MACE-MPA-0 (machine-learned potential) run on CaPd4P2 in P42/mnm (remark: without LO-TO splitting) finished: top zone-centre optical mode = 290 cm-1
PBEsol run on Y3AlSe2 in Immm finished: D(E) averaged from about 0.2 eV below to about 0.2 eV above EF = 0.248 states/eV per atom, modulus of rigidity (Hill average) = 42.09 GPa, polycrystalline Young's modulus (Hill) = 105.8 GPa, Poisson's ratio from the Hill-averaged bulk and shear moduli = 0.256, vL (polycrystal) = 4.971 km s⁻¹, polycrystalline shear wave velocity = 2.846 km s⁻¹
WC run on β1-Cu3Al, chromium atom occupying an aluminum lattice site (CrAl), 1 in every 8 substituted finished: D(E) averaged from about 0.4 eV below to about 0.4 eV above EF = 0.279 states/eV per atom, spin polarisation in the vicinity of the Fermi level = -0.83 %, net spin magnetisation per cell = 3.923 μ_B, maximum local spin moment = 3.520 μ_B
r2SCAN run on Fr4K2ICl5 in P-3m1 finished: me* = 0.43 m₀